formula	symmetry	case	theory	remark	result
tetragonal strontium manganese antimonide SrMnSb2	P4/nmm	point defect Sn_Sb (8-fold site), 1 in 16	DFT (r2SCAN)	not the ground state	DOS near E_F (about ±0.4 eV) 0.457 states/eV per atom; near-E_F spin polarization -38.55 %; total spin magnetic moment of the cell 37.34 μ_B; maximum local spin moment 4.439 μ_B
cubic rubidium lithium cadmium fluoride Rb2LiCdF6	Fm-3m	-	BEEF-vdW	-	DOS near E_F (about ±0.4 eV) 0.649 states/eV per atom
PdAgTl2Cl6	Fm-3m	Zn substituting for Tl, 1 in 8	DFT (r2SCAN)	doubtful	DOS near E_F (about ±0.4 eV) 0.320 states/eV per atom
orthorhombic V-Cr compound V5Cr	Cmmm	-	DFT (LDA)	-	DOS near E_F (about ±0.4 eV) 1.386 states/eV per atom
BaAgO2	P4/mmm	Ca substituting for Ba, 12.5% Ca	DFT (r2SCAN)	-	DOS near E_F (about ±0.4 eV) 0.166 states/eV per atom
tetragonal Co-Sn compound CoSn2	I4/mcm	point defect Ta_Sn, 1 in 16	DFT (LDA)	-	DOS near E_F (about ±0.4 eV) 0.574 states/eV per atom
tetragonal Sr-Mg-Ga-Sn compound Sr2Mg3GaSn4	P-4m2	point defect V_Sn^{×} (site 3 of 3), 30-atom cell	HISS	-	DOS near E_F (about ±0.4 eV) 0.298 states/eV per atom
Sc3Pt2Al	C2/m	Ga substituting for Al, 1 in 6	r2SCAN+SOC	-	DOS near E_F (about ±0.4 eV) 0.559 states/eV per atom
C15 NbCo2	Fd-3m	-	rSCAN	-	DOS near E_F (about ±0.4 eV) 1.457 states/eV per atom
orthorhombic Hf4TiC2N3	Immm	-	AM05	-	DOS near E_F (about ±0.4 eV) 0.312 states/eV per atom
monoclinic Gd-Ni-Ga compound GdNiGa4	P2_1/m	point defect Hf_Gd, 1 in 4	DFT-PBEsol	-	DOS near E_F (about ±0.4 eV) 0.388 states/eV per atom; near-E_F spin polarization -18.99 %; total spin magnetic moment of the cell 20.96 μ_B; maximum local spin moment 6.903 μ_B
trigonal Zr-Cr-Al compound Zr3Cr8Al	P3m1	point defect V_Zr^{×} (next to 12 Cr and 4 Zr), 36-atom cell	DFT (r2SCAN)	-	DOS near E_F (about ±0.4 eV) 1.042 states/eV per atom
trigonal lanthanum indium nitride La9In3N2	P-3m1	point defect S_N, 1 in 4	hybrid DFT (HSE06)	-	DOS near E_F (about ±0.4 eV) 0.596 states/eV per atom
cubic Ti-Cu compound Ti3Cu	Pm-3n	point defect V_Cu^{×}, 32-atom cell	DFT-PBEsol	-	DOS near E_F (about ±0.4 eV) 1.269 states/eV per atom
Ag5Pb2O6	P-31m	As substituting for Pb, 25% As	DFT (r2SCAN)	-	DOS near E_F (about ±0.4 eV) 0.061 states/eV per atom
tetragonal calcium copper zinc germanide Ca2Cu4ZnGe3	P-4m2	point defect Zn_Cu^{×} (site 2 of 3), 30-atom cell	vdW-DF-cx	-	DOS near E_F (about ±0.4 eV) 0.390 states/eV per atom
Ta4AlC3	P63/mmc	Fe substituting for Ta (3-fold site), 12.5% Fe	HISS+SOC	-	DOS near E_F (about ±0.4 eV) 0.181 states/eV per atom
rhombohedral Pd-Ni compound Pd5Ni	R32	point defect Co_Pd (next to 3 Ni and 9 Pd), 1 in 20	hybrid DFT (HSE06)	-	DOS near E_F (about ±0.4 eV) 0.600 states/eV per atom; near-E_F spin polarization -53.91 %; total spin magnetic moment of the cell 12.14 μ_B; maximum local spin moment 2.401 μ_B
Ta3Nb5N8	P-6m2	C substituting for N (site 1 of 4), 12.5% C	hybrid DFT (HSE06)	-	DOS near E_F (about ±0.4 eV) 0.172 states/eV per atom
RhPtAl2	Cmmm	-	hybrid DFT (HSE06)	-	DOS near E_F (about ±0.4 eV) 0.219 states/eV per atom
InAlTe3	R3m	Sn substituting for Al, 1 in 7	r2SCAN+SOC	-	DOS near E_F (about ±0.4 eV) 0.241 states/eV per atom
tetragonal W-Mo-Pt compound W3Mo3Pt2	P-4m2	point defect V_Pt^{×} (next to 8 Mo and 4 W), 32-atom cell	MS1	-	DOS near E_F (about ±0.4 eV) 0.834 states/eV per atom
rhombohedral tantalum niobium carbide TaNbC2	R3m	point defect V_C^{×} (site 2 of 2), 28-atom cell	hybrid DFT (HSE06)	-	DOS near E_F (about ±0.4 eV) 0.193 states/eV per atom
tetragonal Mg-Sc-Ag compound Mg2Sc3Ag	P4/mmm	point defect Li_Ag, 25% Li	hybrid DFT (HSE06)	-	DOS near E_F (about ±0.4 eV) 0.684 states/eV per atom